r2SCAN run on Pt at the (11-21)[1-100] symmetric tilt grain boundary in hcp Ru, substituting for Ru on the boundary plane, one solute atom per 0.84 nm² (remark: this method missed its lab check) finished: segregation energy from a substitutional site in bulk Ru (negative if bound) = -0.15 eV